DFT results

MnPd₄Cu₄, (110) surface slab, thickness: approx. 11 Å, indexing: ordered cell, substitution: Zn for outermost Cu | HSE | magnetization M 0.53 μB/atom
tetragonal FePt₂Zn(110) (P4/mmm), slab thickness = 5.9 Å | r²SCAN | magnetization M 0.96 μB/atom
monoclinic GdNbO₄ (gadolinium niobate) (P2/c), (010)-oriented surface, slab thickness = 10.9 Å | GGA-PBEsol | magnetization M 1.17 μB/atom
HfTiMoNi, (110) surface slab, thickness ≈ 9 Å, Fe substituted for the outermost Ni | r²SCAN (remark: doubtful) | magnetization M 0.23 μB/atom
tetragonal Co₅Pd(110) (P4/mmm), slab thickness = 3.6 Å | r2SCAN+SOC | magnetization M 1.63 μB/atom
Rh (rhodium metal), (001) surface slab, thickness ≈ 9 Å, Ni substituted for the outermost Rh | GGA-PBEsol | magnetization M 0.41 μB/atom
monoclinic Co₄Pd₃Mn₂ (C2/m) | GGA-PBEsol | magnetization M 1.63 μB/atom
trigonal U₂PN₂ (P3̄m1) | DFT-LDA | magnetization M 0.22 μB/atom
tetragonal Fe₂Co₃Pt₅(110) (P4/mmm), slab thickness = 7.6 Å | GGA-PBEsol | magnetization M 1.38 μB/atom
monoclinic EuSnF₇ (P2₁) | HSE | magnetization M 0.67 μB/atom
hexagonal Mn₂Ge(101̄0) (P6̄2m), slab thickness = 16.7 Å | GGA-PBEsol | magnetization M 1.88 μB/atom
monoclinic NiCu₂AgAl (Pm) | GGA-PBEsol | magnetization M 0.04 μB/atom
CsSmS2 (R-3m) | MGGAC | magnetization M 1.25 μB/atom
CuO2Br, (11-20) film, about 9 Å thick (on the ordered crystal's own axes), with Ni for the outermost Cu | GGA-PBEsol | magnetization M 0.16 μB/atom
triclinic copper(II) tungstate(110), slab thickness = 3.4 Å | HISS (remark: not the ground state) | magnetization M 0.17 μB/atom
tetragonal Ni₈Sb(101) (I4/mmm), slab thickness = 12.9 Å | r²SCAN | magnetization M 0.45 μB/atom
tetragonal LaTiGe(100) (P4/nmm), slab thickness = 10.3 Å | HSE12s | magnetization M 0.26 μB/atom
hexagonal CoPdNi₂(112̄0) (P6̄m2), slab thickness = 6.4 Å | vdW-DF-C09 | magnetization M 0.89 μB/atom
tetragonal CoPt₄Ni (P4/mmm) | r2SCAN+rVV10 | magnetization M 0.76 μB/atom
CoMnS3 (P21/m), (100) surface, 11.3 Å film | HSE | magnetization M 0.80 μB/atom
orthorhombic AgCoF₄(010) (Cmmm), slab thickness = 3.6 Å | HSE (remark: not the ground state) | magnetization M 0.67 μB/atom
VNi6Ge6 (P6/mmm), (10-11) surface, 7.5 Å film | r2SCAN+rVV10 | magnetization M 0.36 μB/atom
cubic HfFeRhAl(110) (F4̄3m), slab thickness = 10.8 Å | MGGAC | magnetization M 0.21 μB/atom
MoRuNi, (010) surface slab, thickness: approx. 8 Å, indexing: ordered cell, substitution: Co for outermost Ni | HSE | magnetization M 0.35 μB/atom